First-principles data

The reaction CH3* + H* → CH4(g) (recombinative desorption) at two neighbouring top atoms (Ga-CH3 and Ga-H) on otherwise hydrogen-covered (0001) face of GaN subjected to −1.5% strain parallel to the surface (0.75 ML H coverage, 1.02 nm² surface cell) was studied in HSE06-D3(BJ)//r²SCAN+rVV10 (remark: not checked against measurements), where its reaction energy ΔEr to the isolated products equals 2.29 eV, its reaction energy, final state = products on the surface before desorption equals 2.15 eV and its product desorption energy equals 0.13 eV.
the reaction Ir(EtCp)(chd)* → Ir(cyclo[CH2CHCHCHCHCH])(EtCp)* + H* on Ir(211) (chd: 1,3-cyclohexadiene) was studied in r²SCAN+rVV10//rev-vdW-DF2 (remark: this method puts whole depositions too far uphill), where its reaction energy relative to isolated adsorbed species, without coadsorbate interactions equals -1.50 eV.
CH3CH2CH2C(a) → CH3CH2CHC(a) + H(a) on the (110) face of CsCl-prototype RuSi terminated by both Ru and Si was studied in RPBE//rev-vdW-DF2 (remark: not checked against measurements), where its reaction energy relative to isolated adsorbed species, without coadsorbate interactions equals 0.17 eV.
the reaction AlH(CH3)I* → Al(CH3)I* + H* on Al-terminated Al3Ta(110) was studied in rev-vdW-DF2 (remark: this method puts whole depositions too far uphill), where its reaction energy relative to isolated adsorbed species, without coadsorbate interactions equals 0.63 eV.
The reaction Ru(EtCp)2 → C14H17Ru* + H* (by C-H scission; Ru(EtCp)2 = bis(ethylcyclopentadienyl)ruthenium) at a full inhibitor layer of 1,2,4-triazole (bound by triazole → C2H3N3*; 3.8 per nm²) on clean Ru(0001) surface (1.57 nm² of surface per supercell) was studied in rev-vdW-DF2//r²SCAN+rVV10 (remark: not checked against measurements; the inhibitors move aside, over an unknown barrier), where its adsorbed-product state energy with respect to the isolated reactants equals -0.05 eV.
splitting of Ir(CH2CHCH2)2(CH2CHCH)* into Ir(CH2CHCH2)2* + CH2CHCH* on the mixed aluminum/iridium-terminated IrAl(110) surface was studied in optB88-vdW//rev-vdW-DF2 (remark: this method puts whole depositions too far uphill; a bond is so stretched that an adsorbate may be little more than its pieces), where its reaction energy relative to isolated adsorbed species, without coadsorbate interactions equals 0.08 eV.
The reaction RuCpEt(CO)2 → Ru(C5H5)Et(CO)* + CO (RuCpEt(CO)2 = dicarbonyl(cyclopentadienyl)(ethyl)ruthenium) at a full inhibitor layer of acetic acid (bound by AcOH + NH2* → C2H3O2* + NH3; 4.3 per nm²), less one molecule per cell, on amorphous Si3N4 film surface with NH2 and NH site densities of 4.3 and 4.3 nm⁻², respectively (1.16 nm² of surface per supercell) was studied in HSE06-D3(BJ)//r²SCAN+rVV10 (remark: not checked against measurements; its edge-sharing tetrahedra may be unusually reactive; one patch of a glass that a learned potential made; the slab has a lower form), where its adsorbed-product state energy with respect to the isolated reactants equals 0.95 eV.
Within optB88-vdW//rev-vdW-DF2, the decomposition of surface-bound CFO to surface-bound CF and oxygen adatom on Co(0001) (remark: not checked against measurements) is found to have a reaction energy relative to isolated adsorbed species, without coadsorbate interactions of -0.57 eV.
The reaction Cl* + SiH3* → SiH3Cl (ligand's removal by a reducing agent's fragment; following SiH3Cl → SiH3* + Cl*; the grafted Si is bonded to three Mo of the surface) on bare Mo(110) (1.12 nm² cell) was studied in RPBE//r²SCAN+rVV10 (remark: not checked against measurements), where its reaction energy ΔEr to the isolated products equals 2.57 eV.
Within rev-vdW-DF2, the reaction CCHCHCHCCHCHC* → CHCHCHC* + CCHCHC* on Rh(111) precovered with 4.0 N per nm² (1.01 nm² cell) (remark: not checked against measurements; the layer rearranges into a higher form than its reference, and a lower one may exist) is found to have a reaction energy relative to isolated adsorbed species, without coadsorbate interactions of 0.51 eV.
Within ωB97M-V//r²SCAN+rVV10, the reaction O-H* + O-AlMe2* → (O)2AlMe* + CH4 (later ligand exchange; following O-H* + AlMe3 → O-AlMe2* + CH4; the grafted Al is bonded to one O and one OH of the surface) on amorphous SiO2 surface with an OH density of 4.1 nm⁻² (slab model with a 1.45 nm² lateral cell) (remark: not checked against measurements; one patch of a glass that a learned potential made) is found to have a reaction energy ΔEr to the isolated products of -0.67 eV, a reaction energy, final state = products on the surface before desorption of -1.04 eV and a product desorption energy of 0.37 eV.
Within HSE06-D3(BJ)//r²SCAN+rVV10, the etch step *NH2 + *NH → *N + NH3(g) (NH3 forming from NH2 and a neighbouring NH; once the site has reacted with 3 HF) on bare AlN(10-10) (0.93 nm² cell) (remark: not checked against measurements; other bonds change too; the initial surface may have a lower form) is found to have a ΔE_rxn (separated products, best site found) of 2.83 eV.
the surface reaction HCHO_ads → CH2_ads + O_ads on TiN(100), N/Ti termination was studied in optB88-vdW//rev-vdW-DF2 (remark: not checked against measurements), where its reaction energy relative to isolated adsorbed species, without coadsorbate interactions equals 0.23 eV.
the surface reaction RhH(PF3)_ads → Rh(PF3)_ads + H_ads on RhAl(110), Al/Rh termination was studied in rev-vdW-DF2 (remark: this method puts whole depositions too far uphill), where its reaction energy relative to isolated adsorbed species, without coadsorbate interactions equals 0.25 eV.
Within optB88-vdW//rev-vdW-DF2, the reaction MoH2Cp2* → MoH2(cyclo[CCHCHCHCH])(Cp)* + H* on Si-terminated Mo5Si3(110) (remark: this method puts whole depositions too far uphill) is found to have a reaction energy relative to isolated adsorbed species, without coadsorbate interactions of -0.79 eV.
The reaction O-H* + O-Hf(NMe2)3* → (O)2Hf(NMe2)2* + HNMe2 (later ligand exchange; following O-H* + Hf(NMe2)4 → O-Hf(NMe2)3* + HNMe2; the grafted Hf is bonded to one O and one OH of the surface) on amorphous HfO2 surface with an OH density of 6.7 nm⁻² (slab model with a 1.19 nm² lateral cell) was studied in rev-vdW-DF2//r²SCAN+rVV10 (remark: not checked against measurements; one patch of a glass that a learned potential made), where its reaction energy ΔEr to the isolated products equals -0.17 eV, its best-site reaction energy, products separated equals -0.20 eV, its reaction energy, final state = products on the surface before desorption equals -0.72 eV and its product desorption energy equals 0.55 eV.